Compound & Theory & Result \\
\hline
As for Si in the film (site 11, with 6 Ti and 2 Si as neighbours) at a contact of amorphous Ti0.62Si0.38 on Si, sample 2 & HSE06 with spin–orbit coupling & ΔE_seg (bulk reference) -0.77 eV; ΔSBH for electrons -0.047 eV \\
substitutional Ga on Si site 4 (6 Ti and 2 Si neighbors) in the film of the amorphous Ti₀.₅₀Si₀.₅₀/Si contact (sample 15) & HSE06 (our DFT code, unrelaxed, k points: 2) & ΔE_seg (bulk reference) -0.91 eV; ΔSBH for electrons -0.001 eV \\
substitutional P on Si site 1 (4 Ti and 1 Si neighbors) in the film of the amorphous Ti₀.₅₀Si₀.₅₀/Si contact (sample 1) & r²SCAN (our DFT code, on VASP's structure) & ΔE_seg (bulk reference) -1.17 eV; ΔSBH for electrons 0.065 eV \\
amorphous Ti₀.₅₀(Si,Ge)0.50 contact to Si₀.₅Ge₀.₅ with Si replaced by Sb at film site 22 (neighbouring atoms 7 Ti, 1 Ge and 1 Si, wide sample 4) & r²SCAN (our DFT code, on VASP's structure, k points: 3, spin orbit: False) & ΔE_seg (bulk reference) -0.79 eV; ΔSBH for electrons -0.01 eV \\
Ga for Si in plane 1 (site 2, with 3 Co and 4 Si as neighbours) at a contact of amorphous Co0.50Si0.50 on Si, sample 1 & r²SCAN (VASP, relaxed, k points: 4) & ΔE_seg (bulk reference) -0.62 eV; ΔSBH for electrons 0.000 eV; dopant-induced volume change 1.30 Å^3 \\
Sb for Si in the film (site 13, with 5 Ti and 4 Si as neighbours) at a contact of amorphous Ti0.33Si0.67 on Si, sample 4 & r²SCAN (our DFT code, on VASP's structure, k points: 4) & ΔE_seg (bulk reference) 0.72 eV; ΔSBH for electrons -0.05 eV \\
selenium atom replacing silicon at film site 6, with 7 titanium and 2 silicon neighbours, in wide sample 3 of an amorphous Ti₀.₅₀Si₀.₅₀ contact to silicon & r²SCAN (VASP, unrelaxed) & ΔE_seg (bulk reference) -1.32 eV; ΔSBH for electrons -0.005 eV \\
Ga-for-Si substitution in layer 4 of a-Ti₀.₅₀(Si,Ge)0.50/Si₀.₅Ge₀.₅ interface sample 14 (site 1, NN: 2 Ge + 2 Si) & r²SCAN (VASP, unrelaxed, k points: 8) & ΔE_seg (bulk reference) -0.22 eV; ΔSBH for electrons 0.594 eV \\
sulfur atom replacing silicon at film site 1, with 2 titanium and 4 silicon neighbours, in wide sample 4 of an amorphous Ti₀.₅₀Si₀.₅₀ contact to silicon & r²SCAN (our DFT code, on VASP's structure) & ΔE_seg (bulk reference) -3.04 eV; ΔSBH for electrons 0.088 eV \\
selenium dopant replacing germanium at site 8 of atomic plane 5 (coordinated by 1 Ge and 3 Si) at the interface between Si₀.₅Ge₀.₅ and amorphous Ti₀.₅₀(Si,Ge)0.50, wide sample 3 & r²SCAN (VASP, relaxed) & ΔE_seg (bulk reference) -0.6 eV; ΔSBH for electrons -0.551 eV; dopant-induced volume change 4.92 Å^3 \\
substitutional B on Si site 1 (1 Y and 3 Si neighbors) in the film of the amorphous Y₀.₃₃Si₀.₆₇/Si contact (sample 4) & HSE06 with spin–orbit coupling & ΔE_seg (bulk reference) -0.72 eV; ΔSBH for electrons 0.061 eV \\
S-doped a-Ti₀.₅₀(Si,Ge)0.50/Si₀.₅Ge₀.₅ contact (wide sample 5, dopant on Si site 1 in plane 4, coordination: 2 Ge + 2 Si) & HSE06 with spin–orbit coupling & ΔE_seg (bulk reference) -1.24 eV; ΔSBH for electrons -0.444 eV \\
Al_Si at the a-Co₀.₅₀Si₀.₅₀/Si contact (sample 1, plane 2, site 4, neighbours: 2 Co, 3 Si) & HSE06 with spin–orbit coupling & ΔE_seg (bulk reference) -1.45 eV; ΔSBH for electrons 0.000 eV \\
In-for-Ge substitution at site 4 in plane 3 of the a-Ti₀.₃₃(Si,Ge)0.67-on-Si₀.₅Ge₀.₅ contact (coordination 1 Ti + 1 Ge + 3 Si, sample 4) & r²SCAN (VASP, relaxed, cells: 2, spin orbit: False) & ΔE_seg (bulk reference) -0.66 eV; ΔSBH for electrons 0.431 eV; dopant-induced volume change 6.69 Å^3 \\
B_Si at the a-Ti₀.₅₀Si₀.₅₀/Si contact (sample 14, plane 1, site 3, neighbours: 4 Ti, 2 Si) & HSE06 (our DFT code, unrelaxed, k points: 2) & ΔE_seg (bulk reference) -0.37 eV; ΔSBH for electrons 0.06 eV \\
Al-on-Si substitution with 1 Ti, 2 Ge and 2 Si neighbours at the a-Ti₀.₃₃(Si,Ge)0.67-on-Si₀.₅Ge₀.₅ contact (layer 1, site 2, sample 2) & r²SCAN (our DFT code, on VASP's structure, k points: 4) & ΔE_seg (bulk reference) -0.35 eV; ΔSBH for electrons 0.180 eV \\
Sn-for-Si substitution in layer 5 of a-Ti₀.₅₀(Si,Ge)0.50/Si₀.₅Ge₀.₅ interface sample 13 (site 1, NN: 3 Ge + 1 Si) & r²SCAN (our DFT code, on VASP's structure, spin orbit: False) & ΔE_seg (bulk reference) 0.03 eV; ΔSBH for electrons -0.009 eV \\
Sb-doped a-Ti₀.₅₀Ge₀.₅₀/Ge contact (sample 1, dopant on Ge site 1 in plane 4, with 4 Ge neighbors) & r²SCAN (VASP, relaxed, k points: 4, spin orbit: False) & ΔE_seg (bulk reference) -0.32 eV; ΔSBH for electrons -0.550 eV; dopant-induced volume change 9.12 Å^3 \\
As for Ge in plane 2 (site 3, with 1 Ge and 3 Si as neighbours) at a contact of amorphous Ti0.33(Si,Ge)0.67 on Si0.5Ge0.5, sample 3 & r²SCAN (VASP, unrelaxed, k points: 4) & ΔE_seg (bulk reference) -0.66 eV; ΔSBH for electrons -0.610 eV \\
carbon dopant replacing germanium at site 5 of atomic plane 2 (coordinated by 3 Ge and 1 Si) at the interface between Si₀.₅Ge₀.₅ and amorphous Ti₀.₅₀(Si,Ge)0.50, wide sample 9 & r²SCAN (our DFT code, on VASP's structure) & ΔE_seg (bulk reference) 0.36 eV; ΔSBH for electrons 0.024 eV \\
Sn-doped a-Ni₀.₅₀Si₀.₅₀/Si contact (sample 4, dopant on Si site 3 in plane 4, with 4 Si neighbors) & HSE06 with spin–orbit coupling & ΔE_seg (bulk reference) 0.02 eV; ΔSBH for electrons -0.032 eV \\
P-for-Si substitution in layer 3 of a-Ti₀.₅₀(Si,Ge)0.50/Si₀.₅Ge₀.₅ interface sample 12 (site 1, NN: 2 Ge + 2 Si) & r²SCAN (our DFT code, on VASP's structure) & ΔE_seg (bulk reference) -0.66 eV; ΔSBH for electrons -0.796 eV \\
substitutional B on Ge site 3 of plane 3, with 2 Ge and 2 Si nearest neighbors, in sample 1 of an amorphous Ti₀.₅₀(Si,Ge)0.50 contact to Si₀.₅Ge₀.₅ & r²SCAN (our DFT code, unrelaxed, k points: 4) & ΔE_seg (bulk reference) -0.31 eV; ΔSBH for electrons 0.584 eV \\
C in a void of the film (site 1, with no as neighbours) at a contact of amorphous Ti0.33Si0.67 on Si, sample 4 & r²SCAN (VASP, relaxed) & ΔE_seg (bulk reference) 0.87 eV; ΔSBH for electrons -0.097 eV; dopant-induced volume change -4.27 Å^3 \\